{"formula": "Hg₄Cd₃MgTe₈", "sg": "Pm", "case": "Pb_Hg defect (site 1 of 4), 1-in-8 replacement", "xc": "PET-MAD-S 1.6 (machine-learned potential)", "substitution energy E_sub [eV]": 0.0}
{"formula": "Mo₃WNb", "sg": "I4mm", "xc": "PET-OMat-S (machine-learned potential)", "shear modulus (VRH average) [GPa]": 101.4, "Hill Young's modulus E_H [GPa]": 266.8, "elastic stiffness c11 [GPa]": 421.2, "elastic stiffness c12 [GPa]": 154.8, "elastic stiffness c13 [GPa]": 152.2, "elastic stiffness c33 [GPa]": 412.9}
{"formula": "CoIr₂W", "sg": "Amm2", "case": "V_W⁰ defect (site 2 of 2), periodic cell with 32 atoms", "xc": "PBEsol", "mean density of states in a window of roughly ±0.4 eV centred on E_F [states/eV per atom]": 0.791, "spin polarization near E_F [%]": 1.12, "highest spin moment of any atom [μ_B]": 0.418}
{"formula": "AuNi₅", "sg": "Cmmm", "xc": "PBEsol", "total magnetic moment per atom [Bohr magnetons per atom]": 0.5}